First-principles data

* perovskite yttrium scandate (100)/cubic aluminum phosphide (110) interface: r2SCAN+rVV10 W_sep 1.99 J/m^2, smallest cross-interface atomic separation 1.79 angstrom, dipole potential step across the interface -1.28 eV